Simulation summary

PBEsol on HSE06 geometries predicts that Al-site Pt (Pt_Al) in alpha-Al2O3 (charge +2, spin 1/2, about C1 symmetry, nucleus: O with 4 Al at 1.84 to 2.05 Å, 3.46 Å from the atom with the most spin) has an isotropic ¹⁷O hyperfine coupling a of -2.70 MHz, an axial ¹⁷O hyperfine coupling b (A∥ = a + 2b) of -6.16 MHz, a quadrupole coupling eQVzz/h of ¹⁷O of 2.29 MHz and a net spin on the atom (in its Voronoi cell) of 0.037 electrons.

LAK on r2SCAN geometries gives an O atom (bonded to 2 Ga and 1 Zn; 3.67 Å from the defect) at interstitial H (charge +1; as a hydroxyl; nearest metals Zn at 2.4 Å, Ga at 2.5 Å, Ga at 2.8 Å, Ga at 2.8 Å and Ga at 2.9 Å) in amorphous Ga-Zn-O with Ga:Zn = 2:1 (remark: such values missed their lab check; a learned potential made the glass; includes a lasting rearrangement of the glass) a quadrupole coupling C_Q of ¹⁷O of -4.94 MHz.

r2SCAN + defect scattering theory predicts that fluorine displaced off-center from the silicon lattice site in ZrSi2 (space group Cmcm, #63) (Si 4c site with nearest-neighbor Si at 2.60 Å) (remark: not checked against measurements; another form may be the real one) has a residual resistivity in the dilute limit (along a) of 23.5 μΩ cm per at.%.

r2SCAN meta-GGA predicts that an In atom (bonded to 5 O; 3.79 Å from the defect) at interstitial H (charge -1; as H on metal; nearest metals Zn at 1.6 Å, Ga at 1.7 Å, Zn at 3.0 Å, Ga at 3.2 Å and In at 3.3 Å) in a-InGaZnO4 (cooling rate 3 K/ps) (remark: such values missed their lab check, which had only other elements; a learned potential made the glass; usually not the lowest form at this charge) has a quadrupole coupling C_Q of ¹¹⁵In of 190 MHz and a field-gradient asymmetry η of 0.62.

LAK on r2SCAN geometries gives a Ga atom (bonded to 4 O at 1.82 to 1.89 Å) in amorphous In-Ga-O with In:Ga = 1:2 (no defects, quench #4) (remark: such values missed their lab check; a learned potential made the glass) a quadrupole coupling C_Q of ⁷¹Ga of -13.1 MHz.

ωB97M-V/C-PCM//B3LYP-D4 gives the aqueous cleavage of the Si-O bond of SiH2(SiH3)-OH (a cluster model of silicon) by water (3 further explicit waters, in pure water, an alternative to the lowest path found, direct path with no adduct) (remark: this method missed its lab check) a Gibbs energy barrier at 25 °C (largest rise from the reactants or any minimum reached first) of 101.1 kJ/mol.

DFT-LDA gives polar orthorhombic (Pca2_1) ZrO2, Mg on 3.12% of cation sites, compensating O vacancies on 1.56% of O sites, uncompensated O vacancies on 3.12% of O sites (zero external stress, one Zr31MgO61 SQS supercell, one domain, index 1 for the long axis and 3 for the polar axis, pointing along P relative to fluorite) (remark: not checked against measurements) a piezoelectric constant e31 of -0.33 C/m², a piezoelectric constant e32 of -1.29 C/m², a piezoelectric constant e15 of 0.07 C/m² and a piezoelectric constant e24 of 0.99 C/m².

PBE0-D3(BJ)//ωB97X-D3(BJ) predicts that the reactant complex of the gas-phase ligand exchange Ru(acac)2(CO)2 + Al(CH3)3 → Ru(acac)(CH3)(CO)2 + Al(acac)(CH3)2 (singlet; acac: acetylacetonate) (remark: not checked against measurements) has an enthalpy at 298 K relative to the separated reactants of -68.2 kJ/mol.

DFT (PBEsol) predicts that zirconium diffusion in bulk face-centered cubic rhodium (remark: the same calculation in r2SCAN missed its lab check) has a migration barrier of the pair of substitutional Zr and a vacancy on Rh sites of 1.94 eV.

r2SCAN meta-GGA gives a Ta atom (bonded to 1 O at 2.15 Å and 5 N at 2.23 to 2.82 Å; in the electrode's outer plane) in a stack of TaN(001)/a-Al2O3/TaN(001) MIM structure (remark: one small model of the interface; the stack has a lower, rebuilt form) a Bader charge of Ta (ground state) of 1.68 e.

HSE06 on r2SCAN geometries gives an O atom (bonded to 1 In, 2 Ga and 1 Zn; 2.41 Å from the defect) at an O vacancy holding two H (charge 0; as two H on metals; the missing O was bonded to 1 In and 2 Ga; nearest metals Ga at 1.8 Å, In at 2.2 Å, Ga at 2.4 Å, Ga at 3.4 Å and Ga at 3.8 Å) in amorphous 2:3:1 indium-gallium-zinc oxide (remark: such values missed their lab check; a learned potential made the glass) a quadrupole coupling C_Q of ¹⁷O of -1.93 MHz.

PBE0-D3(BJ)//ωB97X-D3(BJ) gives the gas-phase dissociative electron attachment e⁻ + MgH(NEt2) → Mg(NEt2)⁻ + H (remark: not checked against measurements) a thermochemical threshold energy at 0 K of 1.83 eV.